Relaxed structures from a DFT study of interstitial H near the interface of orthorhombic HfO2(100) on amorphous SiO2

They can include metastable forms and reference structures, such as a clean host or a free molecule. Learned potentials proposed many of the starting structures, and made any amorphous part.

A periodic cell (HHf50O174Si37, net moment 1 μB), relaxed in r2SCAN:
262
Lattice="11.2608 0 0 0.0512 11.2991 0 0 0 25.829" pbc="T T T"
O 9.633 7.978 0.004
O 11.149 10.228 0.026
O 6.693 1.078 0.139
O 2.862 6.014 0.166
O 4.924 7.64 0.213
O 9.259 1.905 0.299
O 0.329 6.763 0.325
O 7.226 8.842 0.269
O 4.842 4.135 0.424
O 2.436 10.915 0.385
Hf 2.396 1.84 0.944
Hf 9.066 4.114 0.949
Hf 1.079 4.955 0.953
Hf 3.535 9.291 1.081
Hf 11.243 8.58 1.181
Hf 4.609 5.873 1.284
Hf 6.796 10.689 1.251
Hf 10.416 0.613 1.433
Hf 5.868 2.788 1.355
Hf 8.188 7.378 1.401
O 8.746 10.699 1.746
O 4.215 1.586 1.782
O 10.859 3.677 1.836
O 6.549 6.175 1.867
O 1.844 8.414 1.885
O 0.943 1.086 2.448
O 7.667 3.313 2.416
O 2.013 3.389 2.432
O 5.313 10.045 2.396
O 9.888 7.897 2.549
O 8.855 5.582 2.566
O 4.147 7.873 2.637
O 6.458 1.008 2.721
O 3.217 5.559 2.662
O 10.99 10.188 2.666
O 0.719 6.094 2.942
O 5.288 3.975 3.039
O 7.476 8.615 2.999
O 3.012 10.663 3.022
O 9.759 1.609 3.118
Hf 4.588 0.504 3.599
Hf 0.261 2.835 3.608
Hf 7.028 5.088 3.638
Hf 2.415 7.29 3.606
Hf 9.234 9.655 3.705
Hf 7.91 1.804 4.013
Hf 3.416 4.05 4.014
Hf 10.263 6.271 4.006
Hf 5.627 8.55 3.957
Hf 1.254 10.834 3.972
O 3.474 1.947 4.462
O 10.291 4.208 4.51
O 5.792 6.487 4.469
O 1.237 8.74 4.488
O 8.05 11.042 4.525
O 0.496 1.281 5.018
O 9.521 8.069 5.041
O 5.035 10.309 5.016
O 7.26 3.55 5.05
O 2.73 5.798 5.11
O 1.664 3.527 5.212
O 8.43 5.794 5.189
O 3.912 8.043 5.229
O 10.662 10.334 5.241
O 6.138 1.289 5.307
O 4.637 4.232 5.726
O 0.162 6.498 5.72
O 6.898 8.779 5.694
O 2.438 11.033 5.719
O 9.109 2.007 5.757
Hf 0.07 8.59 6.241
Hf 2.292 1.786 6.271
Hf 9.062 4.065 6.276
Hf 4.547 6.319 6.265
Hf 6.81 10.848 6.266
Hf 10.312 0.623 6.595
Hf 1.354 5.106 6.646
Hf 8.076 7.381 6.575
Hf 3.62 9.626 6.597
Hf 5.824 2.862 6.659
O 6.394 6.163 7.084
O 1.907 8.491 7.113
O 4.104 1.715 7.2
O 10.892 3.942 7.15
O 8.624 10.757 7.158
O 0.821 1.121 7.582
O 9.871 7.915 7.62
O 5.364 10.197 7.645
O 7.605 3.419 7.703
O 3.145 5.626 7.676
O 8.752 5.649 7.81
O 4.273 7.932 7.829
O 10.991 10.157 7.788
O 1.981 3.362 7.908
O 6.498 1.147 7.952
O 0.763 6.213 8.342
O 7.507 8.424 8.335
O 9.729 1.738 8.408
O 5.237 3.93 8.424
O 3.053 10.757 8.367
Hf 9.203 9.657 8.836
Hf 0.176 2.87 8.923
Hf 6.918 5.207 8.888
Hf 2.504 7.389 8.855
Hf 4.721 0.607 8.962
Hf 1.204 10.783 9.128
Hf 10.17 6.388 9.165
Hf 7.898 1.944 9.322
Hf 3.411 4.008 9.328
Hf 5.681 8.704 9.294
H 6.975 10.485 9.264
O 1.198 8.716 9.622
O 5.683 6.581 9.668
O 10.266 4.32 9.809
O 8.3 11.235 9.945
O 3.508 1.932 9.97
O 0.595 1.218 10.093
O 2.717 5.797 10.23
O 9.554 8.127 10.216
O 10.655 10.326 10.322
O 7.258 3.7 10.389
O 8.377 5.944 10.375
O 4.959 10.419 10.37
O 3.855 8.142 10.482
O 6.164 1.416 10.595
O 1.587 3.518 10.598
O 4.626 4.274 11.038
O 11.265 6.539 11.001
O 6.938 8.914 10.984
O 9.101 2.199 11.138
O 2.193 10.811 11.093
Hf 4.448 6.375 11.408
Hf 0.148 8.635 11.414
Hf 2.15 1.544 11.487
Hf 9.003 4.257 11.475
Hf 9.956 0.406 11.645
Hf 6.682 10.916 11.689
Hf 1.234 5.249 11.825
Hf 8.213 7.526 11.825
Hf 5.886 3.034 12.087
O 6.366 6.316 12.135
Hf 3.381 9.506 12.217
O 1.85 8.228 12.253
O 10.81 3.983 12.493
O 0.277 1.477 12.601
O 8.43 11.046 12.558
O 3.015 5.784 12.798
O 3.469 0.966 12.909
O 9.88 8.153 12.858
O 10.966 10.292 12.898
O 8.762 5.781 12.964
O 6.068 1.258 13.112
O 4.614 7.72 13.112
O 5.196 10.335 13.11
O 1.894 3.271 13.231
O 7.452 3.777 13.201
Si 0.278 2.87 13.395
Si 6.085 7.191 13.544
O 7.286 8.224 13.536
O 4.532 3.399 13.567
O 0.805 5.851 13.744
Si 4.771 0.498 13.771
Si 10.329 9.255 13.988
Si 7.798 5.127 14.122
O 2.744 9.865 14.106
Si 2.288 6.119 14.284
Si 3.153 3.503 14.359
O 6.457 5.971 14.595
O 0.348 8.706 14.79
O 11.004 2.697 14.86
O 2.884 4.88 15.149
O 2.582 7.437 15.14
Si 1.927 8.925 15.114
O 9.204 9.599 15.101
O 4.739 0.681 15.395
O 2.826 2.339 15.445
O 8.689 4.961 15.455
O 0.388 0.296 15.946
Si 11.029 1.761 16.178
Si 4.067 1.836 16.348
O 9.504 7.341 16.4
O 5.005 3.171 16.508
O 9.474 1.559 16.578
Si 9.217 8.932 16.594
O 1.858 9.529 16.64
Si 9.395 5.758 16.689
O 10.79 5.003 17.029
Si 0.616 10.45 17.108
O 0.552 2.612 17.308
O 7.456 3.093 17.253
O 7.796 9.143 17.401
O 10.47 9.643 17.363
Si 6.002 3.6 17.708
Si 8.643 2.178 17.814
O 3.648 1.404 17.858
Si 11.045 3.799 18.1
O 6.067 5.173 18.119
O 8.609 5.571 18.073
O 0.96 11.262 18.471
O 7.98 0.973 18.648
O 9.68 3.098 18.668
Si 7.074 8.909 18.866
O 5.539 2.766 19.012
Si 7.317 5.809 18.975
O 5.457 9.055 19.148
Si 4.237 1.86 19.318
O 0.668 4.308 19.325
O 7.305 7.378 19.279
O 1.261 6.891 19.666
Si 8.42 0.101 19.931
O 7.791 9.941 19.885
Si 0.34 10.934 19.927
O 10.055 11.293 19.954
O 4.712 0.55 20.11
O 0.515 9.353 20.088
O 3.28 2.666 20.369
O 7.459 5.056 20.391
Si 1.154 5.426 20.352
O 3.069 8.729 20.374
Si 1.537 8.223 20.555
Si 4.678 8.781 20.569
O 2.624 5.105 20.911
O 0.986 0.467 21.106
O 7.996 0.901 21.246
O 5.075 4.361 21.176
O 5.174 7.426 21.313
Si 3.564 3.91 21.409
O 0.17 5.507 21.641
Si 4.687 0.181 21.691
Si 6.576 4.621 21.669
O 5.063 9.91 21.672
O 1.089 7.914 22.087
O 7.22 3.268 22.248
O 3.261 0.44 22.343
Si 7.24 1.672 22.407
Si 1.689 0.674 22.531
O 5.748 1.069 22.525
O 6.488 5.773 22.809
Si 0.448 6.6 22.811
Si 5.447 7.018 22.861
O 3.384 3.676 23.01
O 1.396 2.15 23.129
O 4.067 6.683 23.621
O 1.229 10.894 23.64
O 10.347 6.759 23.659
O 6.155 8.218 23.718
O 8.088 1.406 23.765
O 1.6 6.179 23.849
Si 2.519 2.853 24.111
Si 2.806 6.944 24.639
O 3.314 1.736 24.944
O 2.632 8.473 25.137
Si 10.135 6.429 25.247
Si 5.855 8.676 25.22
Si 1.136 11.069 25.228
Si 7.893 1.922 25.256
O 1.875 3.576 25.474
O 10.628 4.778 25.501
O 7.401 3.422 25.612
O 5.183 10.101 25.606
O 0.579 1.238 25.752
O 8.588 5.885 25.795

A periodic cell (HHf50O174Si37, net moment 1 μB), relaxed in r2SCAN:
262
Lattice="11.2608 0 0 0.0512 11.2991 0 0 0 25.829" pbc="T T T"
O 9.63 7.973 0.002
O 11.146 10.224 0.018
O 6.691 1.073 0.135
O 2.86 6.012 0.161
O 4.923 7.636 0.205
O 9.256 1.901 0.297
O 0.327 6.76 0.322
O 7.223 8.839 0.265
O 4.837 4.129 0.425
O 2.432 10.912 0.383
Hf 2.394 1.836 0.945
Hf 9.063 4.109 0.948
Hf 1.076 4.953 0.956
Hf 3.531 9.287 1.077
Hf 11.241 8.578 1.175
Hf 6.794 10.684 1.249
Hf 4.607 5.87 1.279
Hf 10.414 0.609 1.43
Hf 5.865 2.782 1.355
Hf 8.184 7.373 1.398
O 8.745 10.694 1.74
O 4.212 1.582 1.785
O 10.857 3.671 1.836
O 6.546 6.166 1.863
O 1.843 8.406 1.879
O 0.941 1.081 2.448
O 7.666 3.306 2.416
O 2.01 3.381 2.438
O 5.311 10.04 2.395
O 9.887 7.892 2.544
O 8.852 5.576 2.564
O 4.146 7.863 2.627
O 6.455 1.004 2.715
O 3.215 5.548 2.656
O 10.991 10.183 2.656
O 0.715 6.087 2.936
O 5.287 3.963 3.043
O 7.472 8.608 2.994
O 3.012 10.657 3.022
O 9.758 1.601 3.118
Hf 4.591 0.497 3.601
Hf 0.259 2.829 3.61
Hf 7.023 5.081 3.637
Hf 2.416 7.279 3.597
Hf 9.232 9.651 3.698
Hf 7.906 1.797 4.011
Hf 3.414 4.04 4.016
Hf 10.257 6.267 4.001
Hf 5.622 8.543 3.952
Hf 1.252 10.833 3.967
O 3.475 1.936 4.471
O 10.288 4.203 4.509
O 5.786 6.478 4.467
O 1.238 8.733 4.475
O 8.038 11.034 4.513
O 0.498 1.276 5.022
O 9.516 8.064 5.035
O 5.029 10.301 5.019
O 7.257 3.542 5.052
O 2.726 5.788 5.103
O 1.664 3.515 5.217
O 8.424 5.792 5.186
O 3.906 8.034 5.219
O 10.665 10.329 5.219
O 6.134 1.277 5.301
O 4.631 4.22 5.73
O 0.16 6.486 5.712
O 6.888 8.77 5.683
O 2.426 11.021 5.727
O 9.108 2.002 5.753
Hf 0.081 8.578 6.215
Hf 2.304 1.773 6.283
Hf 9.057 4.063 6.268
Hf 4.538 6.314 6.265
Hf 6.812 10.836 6.266
Hf 10.316 0.616 6.58
Hf 1.351 5.093 6.642
Hf 8.057 7.381 6.575
Hf 3.612 9.611 6.596
Hf 5.812 2.842 6.663
O 6.39 6.166 7.084
O 1.908 8.451 7.095
O 8.651 10.731 7.107
O 4.105 1.699 7.225
O 10.881 3.931 7.154
O 0.821 1.118 7.6
O 9.873 7.894 7.604
O 7.607 3.412 7.704
O 3.137 5.615 7.669
O 5.351 10.186 7.651
O 8.74 5.648 7.81
O 4.268 7.918 7.822
O 11.029 10.14 7.752
O 6.507 1.143 7.931
O 1.974 3.353 7.911
O 0.757 6.194 8.341
O 7.494 8.491 8.32
O 9.721 1.706 8.408
O 5.24 3.929 8.424
O 3.041 10.72 8.381
Hf 2.495 7.374 8.848
Hf 9.262 9.597 8.771
Hf 0.172 2.857 8.924
Hf 6.91 5.206 8.888
Hf 4.757 0.538 9
Hf 1.201 10.788 9.133
Hf 10.17 6.361 9.164
Hf 7.892 1.964 9.292
Hf 3.414 3.973 9.329
Hf 5.65 8.728 9.31
H 7.154 10.81 9.409
O 1.17 8.718 9.602
O 5.698 6.586 9.669
O 8.114 11.131 9.735
O 10.258 4.303 9.808
O 3.511 1.907 9.982
O 0.555 1.217 10.128
O 2.718 5.767 10.219
O 9.554 8.107 10.197
O 10.584 10.349 10.295
O 7.253 3.689 10.391
O 8.379 5.927 10.377
O 3.825 8.104 10.46
O 4.791 10.388 10.512
O 6.169 1.392 10.6
O 1.582 3.502 10.598
O 4.629 4.256 11.039
O 11.27 6.534 10.994
O 6.91 8.906 10.981
O 9.102 2.162 11.101
O 2.116 10.805 11.114
Hf 4.452 6.358 11.392
Hf 0.148 8.634 11.4
Hf 2.161 1.539 11.492
Hf 8.996 4.239 11.475
Hf 10.053 0.434 11.671
Hf 6.622 10.881 11.712
Hf 1.242 5.245 11.817
Hf 8.204 7.524 11.806
Hf 5.887 3.015 12.091
O 6.369 6.305 12.129
O 1.843 8.224 12.231
Hf 3.392 9.508 12.182
O 8.442 11.051 12.411
O 10.811 3.972 12.487
O 0.313 1.484 12.662
O 3.018 5.788 12.789
O 9.875 8.152 12.839
O 3.47 0.965 12.913
O 10.97 10.285 12.906
O 8.763 5.776 12.954
O 6.057 1.245 13.128
O 4.618 7.719 13.085
O 1.908 3.301 13.235
O 7.461 3.767 13.197
O 5.185 10.32 13.17
Si 0.299 2.899 13.42
Si 6.084 7.188 13.53
O 7.284 8.223 13.523
O 4.544 3.403 13.575
O 0.811 5.848 13.739
Si 4.757 0.493 13.798
Si 10.326 9.237 13.982
Si 7.8 5.126 14.114
O 2.724 9.879 14.076
Si 2.294 6.131 14.274
Si 3.166 3.524 14.364
O 6.458 5.971 14.587
O 0.343 8.691 14.785
O 11.015 2.737 14.883
O 2.902 4.904 15.148
O 2.589 7.454 15.121
Si 1.924 8.938 15.09
O 9.198 9.595 15.087
O 4.721 0.691 15.417
O 2.819 2.363 15.448
O 8.691 4.965 15.449
O 0.38 0.315 15.943
Si 11.027 1.78 16.186
Si 4.052 1.854 16.36
O 9.504 7.345 16.397
O 4.994 3.186 16.516
O 9.469 1.581 16.575
Si 9.215 8.936 16.587
O 1.856 9.545 16.616
Si 9.392 5.762 16.686
O 10.786 5.007 17.034
Si 0.615 10.46 17.096
O 0.549 2.615 17.327
O 7.446 3.107 17.256
O 10.469 9.653 17.349
O 7.795 9.147 17.396
Si 5.993 3.614 17.715
Si 8.636 2.193 17.815
O 3.627 1.426 17.868
Si 11.04 3.808 18.109
O 6.059 5.187 18.124
O 8.6 5.577 18.066
O 0.965 11.259 18.464
O 7.975 0.984 18.645
O 9.671 3.111 18.674
Si 7.075 8.916 18.862
O 5.531 2.778 19.018
Si 7.315 5.819 18.975
O 5.457 9.058 19.143
Si 4.229 1.873 19.326
O 0.667 4.316 19.33
O 7.311 7.388 19.282
O 1.263 6.898 19.667
O 10.005 0.004 19.938
Si 8.422 0.111 19.925
O 7.791 9.952 19.878
Si 0.341 10.939 19.92
O 4.707 0.558 20.108
O 0.512 9.358 20.09
O 3.275 2.674 20.383
O 7.457 5.062 20.389
Si 1.155 5.434 20.355
O 3.068 8.737 20.373
Si 1.536 8.23 20.556
Si 4.679 8.786 20.564
O 2.623 5.114 20.919
O 0.986 0.473 21.102
O 8.003 0.907 21.244
O 5.073 4.368 21.183
O 5.172 7.429 21.308
Si 3.562 3.919 21.419
O 0.166 5.514 21.64
Si 4.687 0.185 21.688
Si 6.576 4.626 21.669
O 5.068 9.915 21.665
O 1.087 7.92 22.088
O 7.221 3.273 22.245
O 3.261 0.438 22.342
Si 7.241 1.677 22.403
Si 1.689 0.676 22.527
O 5.749 1.073 22.519
O 6.491 5.78 22.807
Si 0.445 6.605 22.811
Si 5.446 7.022 22.856
O 3.384 3.684 23.019
O 1.399 2.153 23.127
O 4.066 6.683 23.615
O 1.228 10.896 23.636
O 10.344 6.758 23.659
O 6.151 8.224 23.712
O 8.087 1.408 23.762
O 1.599 6.18 23.845
Si 2.518 2.853 24.115
Si 2.805 6.942 24.635
O 3.313 1.733 24.945
O 2.631 8.472 25.132
Si 10.132 6.425 25.246
Si 5.853 8.675 25.217
Si 1.134 11.068 25.224
Si 7.89 1.92 25.254
O 1.873 3.573 25.479
O 10.626 4.774 25.501
O 7.397 3.418 25.612
O 5.18 10.099 25.606
O 0.577 1.236 25.752
O 8.585 5.879 25.792

A periodic cell (HHf50O174Si37, charge -1), relaxed in r2SCAN:
262
Lattice="11.2608 0 0 0.0512 11.2991 0 0 0 25.829" pbc="T T T"
O 9.637 7.978 0.005
O 11.154 10.222 0.022
O 6.694 1.079 0.132
O 2.868 6.013 0.164
O 4.928 7.634 0.212
O 9.262 1.907 0.293
O 0.337 6.769 0.322
O 7.229 8.844 0.261
O 4.85 4.144 0.41
O 2.438 10.916 0.381
Hf 2.391 1.841 0.95
Hf 9.066 4.118 0.955
Hf 1.085 4.963 0.971
Hf 3.538 9.298 1.094
Hf 11.242 8.581 1.19
Hf 4.611 5.87 1.298
Hf 6.796 10.69 1.252
Hf 10.414 0.616 1.435
Hf 5.865 2.794 1.352
Hf 8.187 7.382 1.404
O 8.746 10.705 1.738
O 4.214 1.595 1.776
O 10.86 3.679 1.834
O 6.551 6.181 1.865
O 1.846 8.417 1.88
O 0.942 1.088 2.44
O 7.662 3.316 2.41
O 2.01 3.387 2.431
O 5.305 10.043 2.384
O 8.853 5.585 2.565
O 4.144 7.868 2.635
O 9.883 7.902 2.553
O 6.455 1.008 2.711
O 3.195 5.557 2.652
O 10.986 10.193 2.663
O 0.708 6.101 2.935
O 5.281 3.997 3.02
O 7.471 8.629 2.988
O 3.009 10.668 3.011
O 9.755 1.613 3.109
Hf 4.592 0.506 3.604
Hf 0.257 2.839 3.618
Hf 7.029 5.094 3.647
Hf 2.412 7.293 3.615
Hf 9.231 9.662 3.713
Hf 7.906 1.808 4.017
Hf 3.414 4.054 4.023
Hf 10.256 6.278 4.017
Hf 5.626 8.552 3.962
Hf 1.252 10.839 3.973
O 3.481 1.952 4.46
O 10.288 4.216 4.503
O 5.789 6.488 4.464
O 1.233 8.748 4.483
O 8.046 11.048 4.525
O 0.495 1.284 5.007
O 7.255 3.553 5.042
O 9.512 8.078 5.045
O 5.029 10.307 5
O 2.726 5.799 5.101
O 1.666 3.526 5.21
O 8.426 5.805 5.195
O 3.905 8.038 5.22
O 10.661 10.341 5.235
O 6.127 1.288 5.291
O 9.11 2.017 5.74
O 4.636 4.229 5.722
O 0.161 6.508 5.713
O 6.896 8.784 5.682
O 2.437 11.041 5.709
Hf 2.31 1.787 6.288
Hf 9.053 4.072 6.286
Hf 4.544 6.322 6.278
Hf 0.055 8.597 6.251
Hf 6.801 10.857 6.28
Hf 10.312 0.635 6.595
Hf 1.348 5.109 6.647
Hf 8.063 7.404 6.603
Hf 3.592 9.619 6.594
Hf 5.814 2.847 6.679
O 10.888 3.954 7.135
O 6.395 6.181 7.084
O 1.893 8.474 7.101
O 4.11 1.703 7.232
O 8.623 10.779 7.157
O 0.827 1.12 7.564
O 9.862 7.923 7.627
O 5.318 10.193 7.606
O 7.6 3.426 7.693
O 3.137 5.626 7.659
O 8.745 5.662 7.82
O 4.27 7.927 7.823
O 10.979 10.168 7.784
O 6.522 1.141 7.917
O 1.979 3.363 7.9
O 0.753 6.202 8.338
O 7.482 8.508 8.329
O 9.735 1.776 8.372
O 5.234 3.944 8.417
O 3.04 10.719 8.374
Hf 0.179 2.878 8.919
Hf 6.913 5.211 8.896
Hf 2.506 7.372 8.855
Hf 9.186 9.695 8.86
Hf 4.78 0.511 9.014
Hf 1.194 10.772 9.132
Hf 10.166 6.409 9.175
Hf 7.912 1.931 9.318
Hf 3.416 3.956 9.341
Hf 5.647 8.763 9.319
H 6.475 10.582 9.447
O 1.187 8.689 9.606
O 5.702 6.594 9.668
O 10.272 4.33 9.809
O 3.512 1.899 9.979
O 8.438 11.297 9.981
O 0.592 1.227 10.057
O 2.718 5.767 10.216
O 9.532 8.141 10.222
O 10.683 10.306 10.328
O 7.259 3.7 10.383
O 8.38 5.947 10.38
O 6.152 1.424 10.543
O 3.837 8.104 10.46
O 1.584 3.505 10.597
O 4.674 10.41 10.572
O 4.631 4.265 11.029
O 11.266 6.545 10.999
O 6.893 8.877 10.994
O 9.094 2.22 11.15
O 2.074 10.784 11.123
Hf 4.453 6.365 11.391
Hf 0.175 8.646 11.422
Hf 2.135 1.504 11.48
Hf 9.008 4.258 11.471
Hf 9.886 0.379 11.624
Hf 6.663 10.886 11.559
Hf 1.232 5.244 11.809
Hf 8.214 7.522 11.834
Hf 5.894 3.028 12.074
O 6.368 6.285 12.139
Hf 3.409 9.539 12.187
O 1.869 8.227 12.251
O 10.812 3.988 12.493
O 8.376 11 12.544
O 0.252 1.471 12.572
O 3.016 5.767 12.783
O 3.467 0.901 12.892
O 9.892 8.137 12.862
O 10.936 10.3 12.902
O 6.06 1.253 13.049
O 8.762 5.775 12.97
O 4.617 7.701 13.099
O 5.243 10.303 13.126
O 1.891 3.248 13.224
O 7.455 3.765 13.208
Si 0.272 2.853 13.372
Si 6.081 7.167 13.54
O 4.527 3.381 13.552
O 7.296 8.183 13.554
Si 4.799 0.467 13.739
O 0.807 5.85 13.733
Si 10.325 9.252 13.982
Si 7.792 5.117 14.118
O 2.762 9.874 14.111
Si 3.148 3.494 14.34
Si 2.293 6.116 14.264
O 6.446 5.948 14.601
O 11.009 2.686 14.848
O 0.351 8.721 14.792
O 2.883 4.873 15.133
O 2.58 7.431 15.13
Si 1.939 8.928 15.094
O 9.202 9.59 15.103
O 4.773 0.692 15.367
O 2.835 2.335 15.439
O 8.685 4.959 15.458
O 0.395 0.29 15.945
Si 11.038 1.755 16.164
Si 4.089 1.832 16.319
O 9.512 7.336 16.409
O 5.018 3.174 16.498
O 9.483 1.553 16.575
Si 9.225 8.927 16.591
O 1.866 9.516 16.635
Si 9.398 5.752 16.684
O 10.793 4.996 17.025
Si 0.626 10.438 17.098
O 0.557 2.606 17.301
O 7.467 3.092 17.252
O 7.804 9.138 17.405
O 10.476 9.64 17.365
Si 6.011 3.601 17.698
O 3.673 1.398 17.837
Si 8.652 2.172 17.808
Si 11.05 3.792 18.092
O 6.076 5.173 18.113
O 8.62 5.567 18.077
O 0.97 11.25 18.466
O 7.984 0.97 18.646
O 9.687 3.09 18.666
Si 7.081 8.905 18.864
O 5.548 2.77 19.006
Si 7.326 5.806 18.971
O 5.463 9.048 19.146
Si 4.248 1.858 19.299
O 0.668 4.304 19.322
O 7.311 7.374 19.283
O 1.262 6.886 19.665
Si 8.425 0.099 19.928
O 7.792 9.94 19.887
Si 0.346 10.93 19.919
O 10.059 11.287 19.947
O 4.719 0.55 20.1
O 0.518 9.349 20.089
Si 1.156 5.42 20.349
O 3.287 2.663 20.353
O 7.461 5.053 20.389
O 3.072 8.721 20.37
Si 1.539 8.217 20.553
Si 4.682 8.777 20.566
O 2.627 5.097 20.902
O 0.985 0.464 21.104
O 8.005 0.897 21.245
O 5.076 4.357 21.175
O 5.178 7.425 21.313
Si 3.565 3.901 21.402
O 0.176 5.503 21.642
Si 4.688 0.182 21.681
Si 6.577 4.618 21.665
O 5.063 9.911 21.665
O 1.09 7.91 22.084
O 7.223 3.265 22.24
O 3.261 0.443 22.329
Si 7.244 1.669 22.404
Si 1.689 0.674 22.529
O 5.751 1.067 22.515
O 6.492 5.771 22.804
Si 0.454 6.596 22.815
Si 5.45 7.015 22.863
O 3.381 3.668 23.001
O 1.393 2.151 23.123
O 4.071 6.675 23.617
O 1.234 10.893 23.638
O 10.353 6.757 23.66
O 6.155 8.217 23.717
O 8.089 1.406 23.762
O 1.61 6.178 23.845
Si 2.514 2.854 24.114
Si 2.814 6.944 24.643
O 3.309 1.733 24.938
O 2.642 8.475 25.129
Si 5.854 8.674 25.223
Si 1.138 11.068 25.228
Si 7.894 1.925 25.256
Si 10.14 6.43 25.253
O 1.875 3.579 25.475
O 10.633 4.783 25.506
O 7.404 3.425 25.604
O 5.182 10.1 25.601
O 0.577 1.237 25.745
O 8.59 5.887 25.793
